First-principles data

CoB (Pnma) by r2SCAN -> lowest zone-centre optic mode frequency (negative when imaginary) 201.5 cm-1